Computed values

RhAg4Zn5 (space group P4/mmm) | r2SCAN meta-GGA | unscreened plasma frequency 6.91 eV | square root of the mean-square Fermi velocity 10.8 ×10⁵ m/s | ρ0 × λ 11.6 ×10⁻¹⁶ Ω m² | smallest principal plasma frequency 6.54 eV | maximum plasma frequency 7.09 eV | resistivity × MFP along the best axis 10.7 ×10⁻¹⁶ Ω m²